Q: What does PBE give for MgCo₇O₈ [No. 156] (-0.75% uniaxial strain along [0001]) (remark: not the ground state)?
A: The magnetization M is 1.31 μ_B/atom.

Q: What does PBE give for Mn₂Co₂SiGe [No. 26]?
A: The magnetization M is 1.21 μ_B/atom.

Task: estimate the PBEsol result for RbMnTe₂ [No. 119] (+2% biaxial strain in the (100) plane).
Answer: magnetization M 1.00 μ_B/atom

Q: What does PBE+U give for BiMnCrO₆ [No. 102]?
A: The magnetization M is 0.00 μ_B/atom.

Task: estimate the PBEsol result for cesium tetrachlorochromate(II) [No. 139] (-1% biaxial strain in the (001) plane).
Answer: magnetization M 0.57 μ_B/atom

Q: What does LDA+U give for Bi2RuFeO6 [P4/mmm]?
A: The magnetization M is 0.57 μ_B/atom.

Q: What does PBE give for CrPtS₄ [No. 10]?
A: The magnetization M is 0.42 μ_B/atom.

Task: estimate the LDA result for Rh3Co7 [P3m1].
Answer: magnetization M 1.19 μ_B/atom

Task: estimate the rSCAN result for Mn3Ag2Cu5 [P4/mmm] (on the lattice of Mn3Ag2Zn5).
Answer: magnetization M 1.17 μ_B/atom

Q: What does PBEsol give for La₂Co₃ [No. 64] (+2.4% uniaxial strain along [001])?
A: The magnetization M is 0.36 μ_B/atom.

Q: What does LDA give for Cd₃Pr [No. 166] (+2% biaxial strain in the (0001) plane)?
A: The magnetization M is 0.00 μ_B/atom.

Q: What does r2SCAN give for Rb4Mg3NiF12 [Cmmm]?
A: The magnetization M is 0.10 μ_B/atom.

Task: estimate the PBEsol result for Fe₂Mo [No. 194] (-1% uniaxial strain along [11-20]) (remark: doubtful).
Answer: magnetization M 0.40 μ_B/atom

Task: estimate the PBEsol result for CuAuO₂ [No. 166] (at 4 GPa) (remark: doubtful: the run may have ended in a false, metastable or unconverged electronic or spin state).
Answer: magnetization M 0.00 μ_B/atom

Task: estimate the PBEsol result for Mn₃Pt₃Ni₂ [No. 99] (remark: not the ground state).
Answer: magnetization M 1.45 μ_B/atom

Task: estimate the PBEsol result for Sr₂ZrFeO₆ [No. 225] (+1.6% uniaxial strain along [110]).
Answer: magnetization M 0.20 μ_B/atom

Q: What does PBE give for YHf2V [Pmm2]?
A: The magnetization M is 0.36 μ_B/atom.

Task: estimate the PBE result for Y3Ti2AlO9 [P-3m1].
Answer: magnetization M 0.06 μ_B/atom

Q: What does RPBE give for Fe₂Co₃Pd₃ [No. 115]?
A: The magnetization M is 1.51 μ_B/atom.

Task: estimate the PBE result for Ta₇Mn₆B₂C₆ [No. 175].
Answer: magnetization M 0.00 μ_B/atom

Task: estimate the PBEsol result for FeNiBAs [No. 6] (at 6 GPa).
Answer: magnetization M 0.15 μ_B/atom

Q: What does r2SCAN give for Mn2GaSi [Pmn21] (spins alternating (100) planes)?
A: The magnetization M is 0.00 μ_B/atom.

Task: estimate the PBE result for cubic pyrochlore Cd₂Re₂O₇.
Answer: magnetization M 0.10 μ_B/atom

Q: What does r2SCAN give for Bi₂RuGaO₆ [No. 123] (at 8 GPa)?
A: The magnetization M is 0.13 μ_B/atom.

Q: What does vdW-DF-cx give for MnNiS₂ [No. 227] (remark: doubtful)?
A: The magnetization M is 0.75 μ_B/atom.

Q: What does r2SCAN give for ScFe5 [P6/mmm]?
A: The magnetization M is 1.95 μ_B/atom.

Task: estimate the PBEsol result for VRh2Sn [I4/mmm] (-0.5% biaxial strain in the (001) plane).
Answer: magnetization M 0.29 μ_B/atom

Task: estimate the PBE+U result for NiCrO₃ [No. 146].
Answer: magnetization M 0.17 μ_B/atom

Task: estimate the r2SCAN result for PbCNi₃ [No. 221] (on the lattice of MgCNi3).
Answer: magnetization M 0.00 μ_B/atom

Task: estimate the HSE06 result for a sheet of nickel oxide.
Answer: magnetization M 0.72 μ_B/atom

Task: estimate the r2SCAN result for diiron arsenide [No. 129].
Answer: magnetization M 1.65 μ_B/atom

Task: estimate the PBE result for CrNbN2 [R-3m] (at 15 GPa).
Answer: magnetization M 0.43 μ_B/atom